Simulation summary

Ag4In3Ni (P2/m), +3% biaxial strain in (100), no Poisson relaxation; r2SCAN meta-GGA; D(E) averaged from about 0.2 eV below to about 0.2 eV above EF: 0.344 states/eV per atom
Al2B2P3As (P3m1); DFT-LDA; average volume per atom: 16.0 Å^3/atom
BiPt16Zr (C2/m); PET-OMat-S (machine-learned potential); ΔHf: -0.25 eV atom⁻¹
K2CaH4 (I4/mmm); DFT (PBEsol); ΔHf: -0.34 eV atom⁻¹
HgMg4Se5 (R-3m), in the Mg4HgS5 lattice; HSE06 hybrid DFT; calculated electronic band gap: 1.05 eV
HfMnO4 (P21/c); r2SCAN meta-GGA; magnetic moment per atom: 0.00 μB per atom
MoSnTe4 (Cm); SevenNet-0 (machine-learned potential) (remark: doubtful: it includes the strain energy of another functional's geometry); ΔHf: -0.16 eV atom⁻¹
Au7Ni2 (P-31m), uniaxially strained by -0.5% along [1-100]; r2SCAN meta-GGA; average volume per atom: 16.1 Å^3/atom
Cr2V (P21/m); rMS-RPBEl; R at 589 nm: 61.28 %; RI at 589 nm: 3.986; extinction coefficient at 589 nm: 4.039; RI at 193 nm: 0.680; extinction coefficient at 193 nm: 2.441
MoReSe8TaW (Pmm2); PET-OMat-S (machine-learned potential) (remark: doubtful: it includes the strain energy of another functional's geometry); ΔHf: -0.54 eV atom⁻¹
AlBNa2Se4 (I-4); DFT (PBEsol); average volume per atom: 22.6 Å^3/atom
CsCl-type CoSi (Pm-3m), (001) in-plane biaxial strain of -3%; GW (G0W0 from PBEsol); calculated electronic band gap: 0.00 eV